DFT results

Formula & Space group & Method & Softest optical mode frequency at q = 0 (negative if unstable) [1/cm] \\
\hline
SnGa$_{2}$ZnO$_{6}$ & P$\bar{3}$m1 & rVV10 & 50.87 \\